Calculated properties

| crystal | space group | system | theory | remark | result |
|---|---|---|---|---|---|
| SiMe2(NMe2)2 adsorbed on bare β-Ga2O3(010) | - | coverage 0.73 per nm², reacted: split into SiC4H12N (on Ga and O) and C2H6N (on Ga), 1 Si-N bond opened | r2SCAN+rVV10 | not checked against measurements; the surface is metastable, as it has a lower form; other products may be lower | adsorption energy of the reacted state relative to the gas-phase molecule (negative if exothermic) -4.16 eV |
| F_S substitutional impurity in unsupported Janus monolayer WSSe with 2H structure | - | - | HSE06 | such values missed their lab check | (+/0) thermodynamic transition level above the valence band edge 1.10 eV; (+/0) thermodynamic transition level below the conduction band edge 1.14 eV; defect level ε(+1/0) with respect to the vacuum level -4.72 eV |
| Zn vacancy containing 2 extra H near the interface of an amorphous Al₂O₃ film on amorphous InGaZn₄O₇ | - | within non-crystalline InGaZn₄O₇, 2.4 Å from interface no. 1 | HSE06 | one site in one model; includes a wider rearrangement of the stack; not checked against measurements | reaction energy of passivation with H₂ as the atomic reservoir, EF at midgap of amorphous InGaZn₄O₇ (negative if exothermic) -4.68 eV |
| amorphous InGaZnO4 of low density (4.75 g/cm³) | - | Zn atom (bonded to 4 O; 2.73 Å from the defect) at interstitial H (charge -1; as a hydroxyl; nearest metals Ga at 2.5 Å, Zn at 2.7 Å, In at 2.8 Å, In at 3.1 Å and In at 3.1 Å) | r²SCAN | not checked against measurements; a learned potential made the glass; metals trap two of the electrons, and in HSE06 such forms are almost never as stable as charge +1; includes a lasting rearrangement of the glass; without the cell's charged background, about 0.2 eV higher per unit of positive charge; with the core hole its sign may differ | initial-state Zn 1s core-level binding energy shift relative to the Zn average in the defect-free film 0.17 eV; ΔEB(Zn 1s, initial state) with respect to the same site in the defect-free cell 0.53 eV |
| alpha-quartz SiO2 | P3221 | B on Si's site next to N on O's site, charge +1, C1 symmetry | HSE06 at r2SCAN's lattice | - | interatomic distance d_B–O from the defect B, averaged over 2 adjacent O atoms 1.325 Å; bond length r(N–O) in the defect centre 1.324 Å |
| gaseous CF3Br | - | name: bromotrifluoromethane | r2SCAN-D4//ωB97X-D3(BJ) | a structure keeps a stray imaginary mode | adiabatic ionization energy (AIE) 11.14 eV |
| H-covered Si(111) surface, apart from the reacting sites | - | reaction CH3* + H* → CH4(g) (recombinative desorption) at two neighbouring top atoms (Si-CH3 and Ge-H), surface cell area 1.15 nm² | rev-vdW-DF2//r2SCAN+rVV10 | not checked against measurements; a state with two lone dangling bonds may have a lower, spin-polarized form | net reaction energy to the desorbed, separated products 1.81 eV; pre-desorption reaction energy (to adsorbed products) 1.70 eV; ΔE_des of the gaseous product 0.11 eV |
| reaction RuCp2* → Ru(cyclo[CCHCHCHCH])(Cp)* + H* on Ru(0001) precovered with 1.9 (Cp) per nm² | - | 1.59 nm² surface supercell | RPBE//rev-vdW-DF2 | any barrier to entering the layer is left out | ETS − E(gas-phase reactant) 1.25 eV |
| clean Pt(111) | - | inhibitor layer of trimethoxy(propyl)silane (bound by Si(nPr)(OMe)3 → SiC6H15O3* + ½ H2), 1.67 nm² surface unit cell | rev-vdW-DF2//r2SCAN+rVV10 | r2SCAN+rVV10 missed its lab check on layers' densities and losses | incremental reaction energy per molecule from 0 to 0.6 molecules per nm² -0.84 eV; incremental reaction energy per molecule from 0.6 to 1.2 molecules per nm² -0.68 eV; incremental reaction energy per molecule from 1.2 to 1.8 molecules per nm² -0.62 eV; incremental reaction energy per molecule from 1.8 to 2.4 molecules per nm² 0.66 eV |
| the reaction AlCpI* → AlI* + (Cp)* on Al-terminated Al3Ti(110) | - | - | optB88-vdW//rev-vdW-DF2 | the same calculation in rev-vdW-DF2 missed its lab check | reaction barrier measured from the adsorbed reactant 0.54 eV |
| appearance of Cl⁺ from gaseous CoH₂Cl under electron impact (co-products: CoH₂ + 2 e⁻) | - | - | CCSD(T)//ωB97X-D3(BJ) | not checked against measurements; a large triples correction; a ground state's spin is unsure; a species has a lower, rearranged form | thermodynamic threshold energy at 0 K 15.51 eV |
| a 5-atom Co cluster on TiN(111), with a full layer of F in the places of the next N | - | - | r2SCAN+rVV10 | an idealized termination; this method missed its lab check; reactions weren't searched for, so a lower one may exist | ΔE (surface-bond-breaking vs lowest-energy intact configuration) -2.10 eV |
| B at the Σ9 (221)[1-10] symmetric tilt boundary in body-centred cubic Mo | - | interstitial occupancy, solute areal density of 1.12×10¹⁴ cm⁻² | PBEsol + Landauer transport | the same calculation in r2SCAN missed its lab check on pure metals' clean boundaries; may not be converged | added area-specific resistance vs. the undoped boundary 0.038 fΩ m²; resistance–area product (RA) 0.884 fΩ m²; mean reflection coefficient for electrons 52.3 %; areal Landauer conductance 0.5914 ×10¹⁵ S/m² |
| CH₃NC(CH₂)NCH₂* → CH₃NCCH₂* + CH₂N* on Si-terminated RhSi(011) (MnP-type, b < a < c) | - | - | optB88-vdW//rev-vdW-DF2 | the same calculation in rev-vdW-DF2 missed its lab check | reaction barrier measured from the adsorbed reactant 0.79 eV |
| AlH2(acac) adsorbed on Al/Co-terminated CoAl(110) | - | acac: acetylacetonate | optB88-vdW//rev-vdW-DF2 | the same calculation in rev-vdW-DF2 missed its lab check on binding energies; some starts fell apart, so it may be short-lived | ΔG_ads (harmonic approximation, 200 °C, 10 Pa) -1.98 eV; ΔG_ads (harmonic approximation, 300 °C, 10 Pa) -1.70 eV; ΔG_ads (harmonic approximation, 400 °C, 10 Pa) -1.43 eV |
| isolated neutral Be–Mg atom pair | - | lowest-energy electronic solution found, head-on encounter, energy as ECM | scalar-relativistic ωB97M-V | not checked against measurements | distance of closest approach at 1000 eV 0.2194 Å; distance of closest approach at 3000 eV 0.117 Å |